Within r2SCAN, interstitial C near the interface of nitrided SiO2 on 4H-SiC(11-20) (0.9 Å into the amorphous SiO2 from interface 2, bonded to 1 N at charge +2, bonded to 1 H + 1 O + 2 Si at charge -2) (remark: one site in one model; one charge is only metastable; includes a wider rearrangement of the stack; the defect moves or rebonds away from this site; the same calculation in HSE06 missed its lab check) is found to have an E$_{t}$ − E$_{v}$ (-1/-2), 4H-SiC of 3.21 eV.